Calculated properties

crystal, space group, functional, formation energy [eV/atom]
Rh-Cu-Al compound RhCuAl2, Fm-3m, PBEsol, -0.63